[r²SCAN] FeNi [R-3m] (remark: doubtful: it includes the strain energy of another functional's geometry): ΔEf = 0.0 eV/atom
[r²SCAN] cubic Na2PbClF6 [#225]: ΔEf = -1.8 eV/atom
[MACE-MPA-0+D3(BJ) (machine-learned potential)] double perovskite Ca2TiSiO6: ΔEf = -3.3 eV/atom
[GGA-PBEsol] monoclinic Pt5Se4 [#14]: ΔEf = -0.3 eV/atom [measured: formation enthalpy -63.4 kcal/mol (298 K)]
[PET-MAD-S 1.6 (machine-learned potential)] hexagonal MgGa5 [#187] (remark: doubtful: it relaxed to a cell whose proportions differ from the given one's by over 8%): ΔEf = 0.1 eV/atom
[rev-vdW-DF2] monoclinic WCr3O12 [#6]: ΔEf = -1.8 eV/atom
[GGA-PBE] orthorhombic Hf3VO8 [#38]: ΔEf = -3.1 eV/atom
[r²SCAN] orthorhombic Pd4Pt2Si3 [#38]: ΔEf = -0.7 eV/atom
[revPBE] RuAg [P-6m2]: ΔEf = 0.6 eV/atom
[GGA-PBE] In3Ga2As2Sb3 [Cm] (remark: doubtful: it includes the strain energy of another functional's geometry): ΔEf = -0.2 eV/atom
[PET-OMat-S (machine-learned potential)] zinc blende SiGe [#216]: ΔEf = 0.0 eV/atom
[SevenNet-l3i5 (machine-learned potential)] rhombohedral VMoN2 [#166] (remark: doubtful: it relaxed to a cell whose proportions differ from the given one's by over 8%): ΔEf = -0.6 eV/atom
[GGA-PBEsol] trigonal TiTaCSn [#156]: ΔEf = 0.6 eV/atom
[GGA-PBEsol] trigonal FeNiAsBr [#156]: ΔEf = 0.0 eV/atom
[PET-OMat-S (machine-learned potential)] monoclinic Ga3Al3Bi2N4 [#8]: ΔEf = -0.3 eV/atom
[GGA-PBEsol] AgPdNi2Si4 [Pm]: ΔEf = -0.3 eV/atom